Compound	Space group	Functional	Direct absorption onset at α = 1 μm⁻¹ [eV]	Computed onset–gap separation (E_onset − E_gap) [eV]	Direct absorption onset at α = 10 μm⁻¹ [eV]	Direct optical absorption coefficient α at λ = 589 nm [per μm]	Ideal solar cell efficiency for a 0.5 μm thick absorber with direct absorption only [%]
Tl2TeBr2Cl4	I4/m, No. 87	r²SCAN+rVV10 shifted to the HSE06 gap	3.23	0.33	3.28	0.00	2.4